Calculated properties

Formula, Space group, System, Theory, Result
wolframite-type ScTaO4, P2/c, -1% uniaxial strain along [100], r2SCAN meta-GGA, volume per atom 11.6 Å³ per atom
Cs₄Ba₃SrBi₄, I4̄2m, -, PET-OMAD-S (machine-learned potential), shear modulus (VRH average) 5.42 GPa; VRH-averaged elastic modulus E 14.06 GPa; maximum zone-centre phonon frequency ω_max of the modelled cell 116.3 cm^-1; ΔE_mix vs. P4/nmm CsSrBi and P4/nmm CsBaBi 1.511 meV/atom; VRH Poisson's ratio 0.298; longitudinal wave velocity of the polycrystalline aggregate 1.950 km/s